First-principles data

WC run on AgPSe2 (R-3m, no. 166) (remark: doubtful: it includes the strain energy of another functional's geometry) finished: ΔEf = 0.01 eV/atom
rVV10 run on W3Se2Te4 (P-6m2, no. 187) finished: ΔEf = -0.10 eV/atom
DFT-LDA run on MoAu3 (Pmmn, no. 59) (remark: doubtful: it includes the strain energy of another functional's geometry) finished: ΔEf = 0.30 eV/atom
GGA-PBEsol run on FeCoPt (Pnma, no. 62) finished: ΔEf = -0.06 eV/atom
HSE06 hybrid DFT run on L12 TiAl3 (Pm-3m) finished: ΔEf = -0.41 eV/atom; vs measured: TiAl3 (I4/mmm): formation enthalpy = -0.379 eV/atom (298 K)
r²SCAN+SOC run on ordered YCuSe0.75S0.25Te (Pm, no. 6) (remark: doubtful: it includes the strain energy of another functional's geometry) finished: ΔEf = -1.22 eV/atom
r2SCAN meta-GGA run on Ni2AgPt4 (Imm2, no. 44) finished: ΔEf = -0.01 eV/atom
RPA@r²SCAN run on HfPd5 (Cmmm, no. 65) finished: ΔEf = -0.66 eV/atom
MACE-MPA-0 (machine-learned potential) run on Ti3In (P4/mmm, no. 123) (remark: doubtful: it relaxed to a cell whose proportions differ from the given one's by over 8%) finished: ΔEf = -0.10 eV/atom
r2SCAN meta-GGA run on Zn3STe2 (I212121, no. 24) finished: ΔEf = -0.47 eV/atom
r2SCAN meta-GGA run on Mo5Ru2 (C2/m) finished: ΔEf = 0.23 eV/atom
vdW-DF2 run on ordered GeHgS0.5Te1.5 (P4/mmm, no. 123) finished: ΔEf = -0.01 eV/atom